Simulation summary

According to rev-vdW-DF2, N2O* → N2* + O* on Mo(110) precovered with 4.5 N(CH3)2/nm² (1.12 nm² cell) (remark: this method missed its lab check on clean surfaces' barriers; the barrier may be far too high, as the path may not begin at the reactant's lowest pose; the barrier may be far too high, as the top wasn't joined to the reactant; any barrier to entering the layer is left out; no saddle, as the path falls straight to the products) has an apparent activation energy along the proposed path, relative to the reactant in the gas phase of -2.00 eV.